Computed values

HfZr3P4 (Pm-3m, cubic) was studied in hybrid DFT (HSE06), where its heat of formation equals -1.47 eV atom⁻¹.

Experiment gives AlAs (F-43m) a smallest direct gap of 3.01 eV (300 K). Within SG4, zinc-blende aluminum arsenide is found to have a theoretical direct gap E_g,dir of 1.920 eV.

Hg6S4SeTe (P3m1, trigonal) was studied in DFT (r2SCAN), where its lowest optical phonon frequency at Γ (imaginary shown as negative) equals 12.03 1/cm.

In the lab, unstrained AgAlO2 (β, cristobalite type) shows a band gap of 2.83 eV. silver aluminate (P63/mmc, hexagonal) (+0.75% biaxial strain in the (11-20) plane) was studied in AM05, where its theoretical band-gap energy equals 1.43 eV.

Within GFN1-xTB (tight binding), Ga2AlPAs2 (I-4m2) (at 2 GPa) is found to have an atomic volume of 22.0 Å^3/atom.

InGaPAs (R3m, rhombohedral) was studied in DFT (r2SCAN) (remark: without LO-TO splitting), where its maximum zone-center phonon frequency (no LO-TO splitting) equals 358 1/cm.

HfIn2 (P4/mmm, tetragonal) was studied in DFT (r2SCAN), where its D_calc equals 9.630 g/cm³, its mean nearest-neighbour distance equals 2.951 Å, its a equals 3.107 Å, its cell length c equals 7.291 Å and its mean distance between the hafnium site and the 12 closest atoms equals 3.113 Å.

Within DFT (PBEsol), Ag2HgSnS3Se (Cm, monoclinic) (-1% uniaxial strain along [010]) is found to have a lowest optical phonon frequency at Γ (imaginary shown as negative) of 23.97 1/cm.

W2Ta (Cmmm, orthorhombic) was studied in DFT (PBEsol), where its density of states within about 0.2 eV of the Fermi energy equals 0.424 states/eV per atom.

Ca5S4Se (I4/mmm) was studied in PET-OMAD-S (machine-learned potential), where its atomic volume equals 22.9 Å^3/atom.

RhNiHg2 (P4/mmm) was studied in DFT (r2SCAN), where its atomic volume equals 16.0 Å^3/atom.

Within MACE-MPA-0 (machine-learned potential), Ta4NbMo (Amm2) is found to have an atomic volume of 17.8 Å^3/atom.